First-principles data

PaNiBN [P4/nmm] by r2SCAN → ε_2^inter(3 eV) 12, ε_2^inter(5 eV) 5.9